hybrid DFT (HSE06) gives magnesium substituting for hafnium neighboring silicon substituting for hafnium in monoclinic hafnium dioxide (remark: the host may rearrange around Mg_Hf–Si_Hf(+1); a lower state of Mg_Hf–Si_Hf(+1) may be missing) a pairing energy (Mg_Hf^{×} + Si_Hf^{•} → (Mg_Hf-Si_Hf)^{•}, positive if bound) of 1.24 eV.